First-principles data

When zinc beryllium sulfide (Zn3BeS4) (space group P-43m, No. 215) is calculated with r2SCAN, the highest longitudinal piezoelectric constant e is 0.07 C/m2, the effective d33 along the optimum direction is 0.6 pC/N, the largest shear piezoelectric strain coefficient is 1.0 pC/N, the absolute value of the hydrostatic piezoelectric charge coefficient is 0.0 pC/N, the maximum longitudinal piezoelectric voltage coefficient g33* is 8.0 mV m/N and the maximum piezoelectric coupling k² for the thickness mode is 0.0 %.

When CdZn4Te5 (space group P3m1) is calculated with r2SCAN+rVV10 and r2SCAN, the highest longitudinal piezoelectric constant e is 0.07 C/m2, the effective d33 along the optimum direction is 1.5 pC/N, the largest shear piezoelectric strain coefficient is 2.9 pC/N, the absolute value of the hydrostatic piezoelectric charge coefficient is 0.8 pC/N, the maximum longitudinal piezoelectric voltage coefficient g33* is 17.4 mV m/N and the maximum piezoelectric coupling k² for the thickness mode is 0.1 %.

When zirconium nickel aluminum antimonide (Zr2Ni2AlSb) (space group I-42d, No. 122) is calculated with r2SCAN, the highest longitudinal piezoelectric constant e is 0.25 C/m2, the effective d33 along the optimum direction is 1.7 pC/N, the largest shear piezoelectric strain coefficient is 3.0 pC/N, the absolute value of the hydrostatic piezoelectric charge coefficient is 0.0 pC/N, the maximum longitudinal piezoelectric voltage coefficient g33* is 7.2 mV m/N and the maximum piezoelectric coupling k² for the thickness mode is 0.1 %.

We ran r2SCAN+rVV10 and r2SCAN on AgInSnTe4 (space group I-4) and found that its highest longitudinal piezoelectric constant e is 0.20 C/m2, its effective d33 along the optimum direction is 5.7 pC/N, its largest shear piezoelectric strain coefficient is 13.4 pC/N, its absolute value of the hydrostatic piezoelectric charge coefficient is 0.0 pC/N, its maximum longitudinal piezoelectric voltage coefficient g33* is 47.7 mV m/N and its maximum piezoelectric coupling k² for the thickness mode is 0.6 %.

When Ga2S3 (gallium(III) sulfide) (space group Imm2, No. 44) is calculated with r2SCAN, the highest longitudinal piezoelectric constant e is 0.24 C/m2, the effective d33 along the optimum direction is 3.7 pC/N, the largest shear piezoelectric strain coefficient is 9.5 pC/N, the absolute value of the hydrostatic piezoelectric charge coefficient is 0.1 pC/N, the maximum longitudinal piezoelectric voltage coefficient g33* is 48.4 mV m/N and the maximum piezoelectric coupling k² for the thickness mode is 1.0 %.

When silver mercury tin selenide (Ag4Hg3Sn2Se9) (space group P1, No. 1) is calculated with r2SCAN+rVV10 and r2SCAN, the highest longitudinal piezoelectric constant e is 0.32 C/m2, the maximum longitudinal piezoelectric voltage coefficient g33* is 84.8 mV m/N, the maximum piezoelectric coupling k² for the thickness mode is 1.2 %, the largest thin-film piezoelectric coefficient e31,f is 0.41 C/m2 and the energy harvesting figure of merit in the optimum orientation is 1.1 GPa.

We ran r2SCAN on half-Heusler HfNiSn (space group F-43m) and found that its highest longitudinal piezoelectric constant e is 0.07 C/m2, its effective d33 along the optimum direction is 0.4 pC/N, its largest shear piezoelectric strain coefficient is 0.8 pC/N, its absolute value of the hydrostatic piezoelectric charge coefficient is 0.0 pC/N, its maximum longitudinal piezoelectric voltage coefficient g33* is 2.2 mV m/N and its maximum piezoelectric coupling k² for the thickness mode is 0.0 %.

When CaLaAsTe (space group R3m, No. 160) is calculated with r2SCAN+rVV10 and r2SCAN, the highest longitudinal piezoelectric constant e is 0.18 C/m2, the effective d33 along the optimum direction is 2.2 pC/N, the largest shear piezoelectric strain coefficient is 3.7 pC/N, the absolute value of the hydrostatic piezoelectric charge coefficient is 0.1 pC/N, the maximum longitudinal piezoelectric voltage coefficient g33* is 16.4 mV m/N and the maximum piezoelectric coupling k² for the thickness mode is 0.2 %.